Calculated properties

Calculations on orthorhombic HfAuIn (001) (Cmcm) (6.8 Å thick) with r2SCAN+SOC yield a DOS within ~0.2 eV of EF of 0.605 states/eV per atom. With DFT-PBEsol, we obtain for a film, in (010) orientation, of CaAgGe2 (thickness: approx. 8 Å, indexing: ordered cell, substitution: Cd for outermost Ag) a DOS within ~0.2 eV of EF of 0.321 states/eV per atom. With HSEsol, we obtain for the (11-20) surface of Hf3ZrBi2P2 (P3m1) (3.8 Å film) (remark: doubtful) a DOS within ~0.2 eV of EF of 0.407 states/eV per atom. Calculations on tetragonal TiFe2Al5 (100) (I4/mmm) (3.9 Å thick) with DFT-r2SCAN (remark: doubtful) yield a DOS within ~0.2 eV of EF of 0.448 states/eV per atom. Calculations on a film, in (110) orientation, of AuAg4 (~9 Å slab cut parallel to {210} of the cubic parent structure, with Pd occupying the outermost Ag sites) with DFT-PBEsol (remark: doubtful) yield a DOS within ~0.2 eV of EF of 0.318 states/eV per atom. Calculations on the (0001) surface of RuRh3 (P63/mmc) (6.5 Å film) with HISS (remark: doubtful) yield a DOS within ~0.2 eV of EF of 0.913 states/eV per atom. Calculations on cubic AgAuPdSn (110) (F-43m) (4.6 Å thick) with DFT-PBEsol (remark: doubtful) yield a DOS within ~0.2 eV of EF of 0.483 states/eV per atom. With HISS+SOC, we obtain for the (11-20) surface of CaLa2P (R-3m) (6.0 Å film) a DOS within ~0.2 eV of EF of 1.167 states/eV per atom. Calculations on the (10-10) surface of Sc4PdCu2Ga (R-3m) (4.0 Å film) with HISS yield a DOS within ~0.2 eV of EF of 0.655 states/eV per atom. Calculations on orthorhombic Pd6CuZn2 (Fmmm) with DFT-r2SCAN yield a DOS within ~0.2 eV of EF of 0.443 states/eV per atom. With DFT-HSE06, we obtain for tetragonal Ti4CuBi2 (101) (I4/mcm) (8.7 Å thick) a DOS within ~0.2 eV of EF of 0.591 states/eV per atom. With DFT-HSE06, we obtain for tetragonal Cu5Al2Si (I4/mmm) a DOS within ~0.2 eV of EF of 0.230 states/eV per atom. With DFT-PBEsol, we obtain for tetragonal Zr2NbPd (P4/mmm) a DOS within ~0.2 eV of EF of 0.790 states/eV per atom, a mean Fermi speed of 3.673 10⁵ m/s, a GH of 44.07 GPa, an E_VRH of 119.8 GPa, a c11 of 183.9 GPa and a c12 of 143.9 GPa. Calculations on monoclinic Pd8AgGa2 (110) (C2/m) (3.8 Å thick) with DFT-HSE06 yield a DOS within ~0.2 eV of EF of 0.332 states/eV per atom. Calculations on tetragonal Pd4Au3Sn (100) (I4/mmm) (10.4 Å thick) with rev-vdW-DF2 yield a DOS within ~0.2 eV of EF of 0.347 states/eV per atom. Calculations on tetragonal SrMnSb2 (100) (P4/nmm) (6.5 Å thick) with DFT-PBEsol (remark: not the ground state) yield a DOS within ~0.2 eV of EF of 0.609 states/eV per atom, a spin polarization P close to the Fermi level of -15.44 % and a largest on-site spin moment of 2.428 Bohr magnetons. With PBEsol+SOC, we obtain for the (110) surface of TaNbMoMn (P4mm) (6.6 Å film) a DOS within ~0.2 eV of EF of 1.035 states/eV per atom, a largest on-site spin moment of 2.649 Bohr magnetons and a largest magnitude of the atomic orbital moment μL of 0.026 Bohr magnetons. With HISS+SOC, we obtain for tetragonal Rh2In2Sn (100) (P4/mbm) (10.6 Å thick) a DOS within ~0.2 eV of EF of 0.413 states/eV per atom. With WC, we obtain for a film, in (0001) orientation, of ordered GaP0.5As0.5 (≈13 Å thick, Ga → Al substitution at the outermost Ga sites) a DOS within ~0.2 eV of EF of 0.621 states/eV per atom. Calculations on tetragonal ZrNbGa (I4/mmm) with DFT-r2SCAN yield a DOS within ~0.2 eV of EF of 0.803 states/eV per atom. With DFT-HSE06, we obtain for tetragonal Sc4SiTe3 (100) (I4/mmm) (8.5 Å thick) a DOS within ~0.2 eV of EF of 0.395 states/eV per atom. With DFT-r2SCAN, we obtain for hexagonal SrCu3Si2 (10-10) (P6_3/mmc) (3.5 Å thick) a DOS within ~0.2 eV of EF of 0.242 states/eV per atom. Calculations on monoclinic Fe2Ir (100) (C2/m) (8.3 Å thick) with HISS yield a DOS within ~0.2 eV of EF of 0.305 states/eV per atom, a spin polarization P close to the Fermi level of -30.24 % and a largest on-site spin moment of 3.380 Bohr magnetons. Calculations on tetragonal ScRuPtSn (I-4m2) with r2SCAN+SOC yield a DOS within ~0.2 eV of EF of 0.255 states/eV per atom and a mean Fermi speed of 7.539 10⁵ m/s. Calculations on tetragonal BaIrRhB2 (100) (I-4m2) (3.9 Å thick) with DFT-r2SCAN (remark: doubtful) yield a DOS within ~0.2 eV of EF of 0.532 states/eV per atom. Calculations on tetragonal SrAuCuSi2 (100) (I-4m2) (6.4 Å thick) with vdW-DF3-opt2 (remark: doubtful) yield a DOS within ~0.2 eV of EF of 0.390 states/eV per atom. Calculations on the (010) surface of V3C (Pnma) (16.4 Å film) with DFT-PBEsol yield a DOS within ~0.2 eV of EF of 0.931 states/eV per atom. With DFT-PBEsol, we obtain for YPt2GaGe (P4/nmm) a DOS within ~0.2 eV of EF of 0.578 states/eV per atom, a c11 of 180.1 GPa, a c12 of 103.3 GPa, a c13 of 140.3 GPa, a c33 of 208.6 GPa and a c44 of 45.42 GPa. With DFT (LDA), we obtain for orthorhombic Ti3MoIr2 (010) (Cmmm) (13.1 Å thick) a DOS within ~0.2 eV of EF of 0.805 states/eV per atom. Calculations on orthorhombic HoNiGe2 (001) (Cmcm) (4.1 Å thick) with DFT-PBEsol yield a DOS within ~0.2 eV of EF of 1.652 states/eV per atom, a spin polarization P close to the Fermi level of -43.93 % and a largest on-site spin moment of 3.575 Bohr magnetons. With DFT-PBEsol, we obtain for hexagonal Mo4InGeC2 (11-20) (P-6m2) (4.7 Å thick) a DOS within ~0.2 eV of EF of 0.749 states/eV per atom. Calculations on monoclinic Zr2Pt2Ga (010) (C2/c) (11.2 Å thick) with vdW-DF2 yield a DOS within ~0.2 eV of EF of 0.865 states/eV per atom.